Computed values

MoSi2-type Zr2Pd (I4/mmm), +1.5% shear strain between [110] and [001] by EAM (force field) → energy relative to the unstrained cell 0.953 meV/atom, shear stress 0.969 GPa
B1 SrO, uniaxial strain ∥ [111]: -2.4%, transverse dimensions constant by HSE06+BSE → refractive index at 589 nm with excitons 2.078 [experimental value: unstrained SrO (Fm-3m): refractive index = 1.87 (average index)]
MnZn₂CoSe₄ (P4̄2m, #111), uniaxially strained by -0.75% along [001] by TM → largest spin moment on one atom 4.137 μB
CrAs₂ (C2/m, #12), uniaxially strained by +1.5% along [001] by PBEsol → lowest optical phonon at the zone centre (negative if imaginary) 133.5 cm⁻¹
Na₃InI₂Cl₄ (P1̄, #2), (001) biaxial strain, ε = +1% by HSE06 → lowest optical phonon at the zone centre (negative if imaginary) 16.65 cm⁻¹
MgY₂HfO₆ (R3̄, #148) by PET-OMAD-S (machine-learned potential) → shear modulus (Hill average) 76.83 GPa, Young's modulus (Hill average) 191.4 GPa, elastic constant C11 313.9 GPa, elastic constant C12 122.7 GPa, elastic constant C13 26.69 GPa, elastic constant C33 205.1 GPa
Mn₃Pb (Pm3̄m, #221) by HSE06 (remark: not the ground state; without LO-TO splitting) → highest zone-center phonon frequency 172 cm⁻¹
Nb₂NiRh₃Al₆ (I4mm, #107) by PET-OMat-S (machine-learned potential) → volume 14.4 Å³ per atom
K₂CaBr₄ (C2/m, #12) by r2SCAN (remark: doubtful) → mean electron effective mass 0.39 electron masses
La₂Ni₂O₃N (Fmmm, #69) by r2SCAN+rVV10 → theoretical band gap 0.00 eV
BePbSb2 (I-42d), +2% biaxial strain in the (100) plane, other dimensions held by AM05 → density of states within about 0.2 eV of the Fermi level 0.150 states/eV per atom, energy relative to the unstrained cell 6.899 meV/atom, mean in-plane stress, positive in tension 1.855 GPa
Sc₃As₂S (P3̄m1, #164) by HSE12 → elastic constant C33 167.4 GPa, elastic constant C44 78.79 GPa, Poisson's ratio (Hill average) 0.218, longitudinal speed of sound in a polycrystal 6.419 km/s, transverse speed of sound in a polycrystal 3.855 km/s, elastic Debye temperature 472.3 K
La₃Tl₃S₃Te₂Se (Cm, #8) by PET-OMat-S (machine-learned potential) → bulk modulus 28 GPa
PbAgBi (P6₃mc, #186) by HSE06 (remark: without LO-TO splitting) → highest zone-center phonon frequency 106 cm⁻¹
CoAl₃ (Cmcm, #63) by BEEF-vdW → density of states within about 0.2 eV of the Fermi level 0.472 states/eV per atom
Ca₂SiSe₄ (Ama2, #40) by LDA (remark: doubtful: it includes the strain energy of another functional's geometry) → formation energy -1.33 eV per atom